First-principles data

At the DFT (r2SCAN) level, a Sn substitutional on Si in β-MoSi$_2$ (dopant: Sn, 16.7%) shows a lattice parameter a of 4.723 angstrom, a c-axis lattice parameter of 6.707 angstrom, an average distance from the dopant site to its 10 nearest neighbors of 2.722 angstrom and a volumetric strain based on volume per atom of 8.096 %.

At the DFT-PBEsol level, a Zn substitutional on Co (site 1 of 2) in FeCo$_2$NiSe$_6$ (space group R3, rhombohedral) (on 1 of 6 sublattice sites) shows a lattice parameter a of 6.100 angstrom, a c-axis lattice parameter of 15.30 angstrom, an average distance from the dopant site to its 6 nearest neighbors of 2.579 angstrom and a volumetric strain based on volume per atom of 2.271 %.

At the DFT (r2SCAN) level, W substituting for Ta in KNaTa2O6 (space group Amm2) (1 in 6) shows a lattice parameter a of 7.907 angstrom, a lattice parameter b of 5.596 angstrom, a c-axis lattice parameter of 5.596 angstrom, an average distance from the dopant site to its 6 nearest neighbors of 1.940 angstrom and a volumetric strain based on volume per atom of -0.951 %.

At the DFT (r2SCAN) level, YSc$_2$AlC (space group P4/mmm, tetragonal) shows a lattice parameter a of 4.542 angstrom and a c-axis lattice parameter of 4.837 angstrom.

At the DFT (r2SCAN) level, a Sc substitutional on Zn in monoclinic ZnWO$_4$ (dopant: Sc, 25%) shows a lattice parameter a of 4.712 angstrom, a lattice parameter b of 5.697 angstrom, a c-axis lattice parameter of 4.971 angstrom, an average distance from the dopant site to its 6 nearest neighbors of 2.108 angstrom and a volumetric strain based on volume per atom of 1.483 %.

At the DFT (r2SCAN) level, a N substitutional on S in Ag$_3$SI (space group R3, rhombohedral) (on 1 of 7 sublattice sites) shows a lattice parameter a of 6.901 angstrom, a c-axis lattice parameter of 8.393 angstrom, an average distance from the dopant site to its 6 nearest neighbors of 2.198 angstrom and a volumetric strain based on volume per atom of -2.343 %.

According to DFT (r2SCAN), a K substitutional on Ba in BaCa$_2$LaAg$_4$ (space group R$\bar{3}$m, rhombohedral) (on 1 of 4 sublattice sites) has a lattice parameter a of 5.373 angstrom, a c-axis lattice parameter of 26.83 angstrom, an average distance from the dopant site to its 14 nearest neighbors of 3.587 angstrom and a volumetric strain based on volume per atom of -0.620 %.

According to DFT (r2SCAN), Ag substituting for Pb in Y2Au2Pb (space group P42/mnm) (1 in 8) has a lattice parameter a of 7.988 angstrom, a c-axis lattice parameter of 7.463 angstrom, an average distance from the dopant site to its 14 nearest neighbors of 3.389 angstrom and a volumetric strain based on volume per atom of -0.391 %.

At the DFT (r2SCAN) level, Co substituting for Ge in stannite Cu2ZnGeSe4 (space group I-42m) (1 in 4) shows a lattice parameter a of 5.558 angstrom, a c-axis lattice parameter of 11.18 angstrom, an average distance from the dopant site to its 4 nearest neighbors of 2.355 angstrom and a volumetric strain based on volume per atom of -0.879 %.

According to DFT (r2SCAN), Y substituting for Ru in B2 TiRu (space group Pm-3m) (1 in 16) has a lattice parameter a of 3.095 angstrom, an average distance from the dopant site to its 8 nearest neighbors of 2.798 angstrom and a volumetric strain based on volume per atom of 2.769 %.

According to DFT (r2SCAN), Au substituting for Zn in Zr5ZnSn3 (space group P63/mcm) (1 in 4) has a lattice parameter a of 8.695 angstrom, a c-axis lattice parameter of 5.899 angstrom, an average distance from the dopant site to its 8 nearest neighbors of 2.841 angstrom and a volumetric strain based on volume per atom of 0.617 %.

At the DFT (r2SCAN) level, Nb$_4$W$_2$Mo$_3$ (space group P$\bar{3}$m1, trigonal) shows a lattice parameter a of 4.544 angstrom and a c-axis lattice parameter of 8.374 angstrom.